DFT results

[transition-state theory on rev-vdW-DF2//r²SCAN+rVV10] amorphous SiO2 with 4.1 OH per nm², bis(ethylcyclopentadienyl)ruthenium adsorbed on a full inhibitor layer of 1,2,4-triazole (bound by triazole + OH* → C2H2N3* + H2O; 3.4 per nm²), 1.45 nm² cell, gas at 10 Pa (remark: not checked against measurements; one patch of a glass that a learned potential made; the slab has a lower form; with estimated vibrations): lg θ_eq for molecular adsorption at 250 °C, with no reactions considered = -8.4
[transition-state theory on r²SCAN+rVV10] bare Mo(110), HfCl4 adsorbed on a full inhibitor layer of ethanol (bound by EtOH → C2H5O* + ½ H2; 5.9 per nm²), less one molecule per cell,, 1.54 nm² cell, gas at 10 Pa (remark: not checked against measurements; it binds more strongly between the inhibitors; its electronic state is in doubt; rates may be too high at low temperature; the reference layer relaxed to a lower form; with estimated vibrations): lg θ_eq for molecular adsorption at 250 °C, with no reactions considered = -10.0
[transition-state theory on optB88-vdW//r²SCAN+rVV10] a-HfO2 with a surface OH coverage of 6.7 per nm², (cyclopentadienyl)tris(dimethylamido)hafnium adsorbed on a full inhibitor layer of (dimethylamino)trimethylsilane (bound by SiMe3(NMe2) + H* → SiC3H9* + C2H7N; 2.5 per nm²), in-plane cell area 1.19 nm², pressure of the gas 10 Pa (remark: not checked against measurements; one patch of a glass that a learned potential made; with estimated vibrations): lg θ_eq for molecular adsorption at 250 °C, with no reactions considered = -5.1
[transition-state theory on rev-vdW-DF2//r²SCAN+rVV10] bare W(110), tetrakis(tert-butoxo)hafnium adsorbed on a full inhibitor layer of bis(dimethylamino)dimethylsilane (bound by SiMe2(NMe2)2 → SiC4H12N* + C2H6N*; 1.3 per nm²), less one molecule per cell,, 1.48 nm² cell, gas at 10 Pa (remark: not checked against measurements; crowded by its periodic images; with estimated vibrations): lg θ_eq for molecular adsorption at 250 °C, with no reactions considered = -12.8
[transition-state theory on r²SCAN+rVV10] clean ruthenium (0001) surface, HfCl4 adsorbed on a full inhibitor layer of diethyl sulfide (bound by Et2S → C2H5S* + C2H5*; 2.5 per nm²), in-plane cell area 1.57 nm², pressure of the gas 10 Pa (remark: not checked against measurements; the inhibitors move aside, over an unknown barrier; with estimated vibrations): lg θ_eq for molecular adsorption at 250 °C, with no reactions considered = 0.0
[transition-state theory on ωB97M-V//r²SCAN+rVV10] amorphous Si3N4 with surface densities of 4.3 NH2 and 4.3 NH per nm², dichlorobis(cyclopentadienyl)hafnium adsorbed on a full inhibitor layer of acetic acid (bound by AcOH + NH2* → C2H3O2* + NH3; 4.3 per nm²), in-plane cell area 1.16 nm², pressure of the gas 10 Pa (remark: not checked against measurements; one patch of a glass that a learned potential made; the slab has a lower form; with estimated vibrations): lg θ_eq for molecular adsorption at 250 °C, with no reactions considered = -4.2
[transition-state theory on rev-vdW-DF2//r²SCAN+rVV10] amorphous Al2O3 with 7.2 OH per nm², MoO2Cl2 adsorbed on a full inhibitor layer of pyrrole (bound by pyrrole + OH* → C4H4N* + H2O; 2.7 per nm²), less one molecule per cell,, 1.11 nm² cell, gas at 10 Pa (remark: not checked against measurements; one patch of a glass that a learned potential made; the slab has a lower form; with estimated vibrations): lg θ_eq for molecular adsorption at 400 °C, with no reactions considered = -6.1
[transition-state theory on optB88-vdW//r²SCAN+rVV10] bare TiN(100), bis(ethylbenzene)molybdenum adsorbed on a full inhibitor layer of acetylacetone (enol) (bound by Hacac → C5H7O2* + ½ H2; 3.4 per nm²), 1.78 nm² cell, gas at 10 Pa (remark: not checked against measurements; with estimated vibrations): lg θ_eq for molecular adsorption at 250 °C, with no reactions considered = -6.9
[transition-state theory on rev-vdW-DF2//r²SCAN+rVV10] clean copper (111) surface, tricarbonyl(trimethylenemethane)ruthenium adsorbed on a full inhibitor layer of hexanethiol (bound by HexSH → C6H13S* + ½ H2; 6.1 per nm²), in-plane cell area 1.48 nm², pressure of the gas 10 Pa (remark: not checked against measurements; with estimated vibrations): lg θ_eq for molecular adsorption at 250 °C, with no reactions considered = -12.3